Computed values

When atomic H adsorbed on Ru(10-15) precovered with 23.6 B per nm² (1.35 nm² cell) is calculated with rev-vdW-DF2 (remark: this method missed its lab check on clean surfaces; the search may have missed a lower arrangement of the layer), the formation energy relative to H2(g) is -0.71 eV and the coverage-induced change in adsorption energy from the clean surface (positive if weaker) is -0.07 eV. We ran DFT (r2SCAN) on V_As near the Al2O3/As-terminated GaAs(001) interface (9.4 Å into the GaAs from interface 1, the upper As-terminated (001) face of GaAs against Al2O3, at a site bonded to 4 Ga, Fermi level at the VBM of GaAs, against grey As) (remark: one site in one model; the defect moves or rebonds away from this site; not converged with the cell's size; not checked against measurements) and found that its E^f (q = -2) is 4.91 eV and its E^f (q = -3) is 5.37 eV. We ran DFT (r2SCAN) on V_Ga near the interface of pseudomorphic Al0.25Ga0.75N on GaN(0001) (1.0 Å into GaN from interface 1, Ga-face (0001) GaN against Al0.25Ga0.75N, site bonded to 4 N, E_F at the GaN VBM, μ_Ga from α-Ga) (remark: one site in one model; a broken-symmetry spin state; not checked against measurements) and found that its E^f (q = +1) is 7.38 eV. We ran DFT (r2SCAN) on interstitial hydrogen near the interfaces of a HfO2/SiO2 bilayer dielectric on Si(001) (1.3 Å into the amorphous SiO2 from interface 1, the upper (001) face of Si against SiO2, bonded to 1 Si at charge +1, bonded to 1 Si at charge -1, Fermi level at the VBM of Si, against H2 molecules) (remark: one site in one model; not checked against measurements) and found that its E^f (q = -1) is 1.01 eV. We ran RPBE//rev-vdW-DF2 on Al(Me-amd) adsorbed on Al/Cu-terminated θ-CuAl2(101) (Me-amd: N,N'-dimethylacetamidinate) (remark: the same calculation in rev-vdW-DF2 missed its lab check) and found that its E_f (vs. Al(s), CH4(g), NH3(g), H2(g)) is 4.47 eV. We ran optB88-vdW//rev-vdW-DF2 on the cyclo-C(O)CCHCHCCCH2CH2 adsorption structure on Ir(100) (remark: the same calculation in rev-vdW-DF2 missed its lab check) and found that its formation energy w.r.t. H2O(g) + CH4(g) + H2(g) is 7.29 eV. We ran r2SCAN+rVV10//rev-vdW-DF2 on CF2C(O)CC(CF)O adsorbed on Al/Cu-terminated η2-CuAl(001) (axes b < c < a) (remark: the same calculation in rev-vdW-DF2 missed its lab check; some starts fell apart, so it may be short-lived) and found that its formation energy referenced to gas-phase H2O, CH4, HF and H2 is 9.73 eV. When interstitial C near the interface of SiO2 on 4H-SiC(11-20) (0.7 Å into the amorphous SiO2 from interface 2, bonded to 1 C + 1 O at charge +2, bonded to 1 O + 2 Si at charge -2, Fermi level at the VBM of 4H-SiC, against graphite) is calculated with hybrid DFT (HSE06) (remark: one site in one model; includes a wider rearrangement of the stack; not checked against measurements), the E^f (q = +1) is 1.14 eV, the E^f (q = 0) is 1.48 eV and the E^f (q = -1) is 4.59 eV.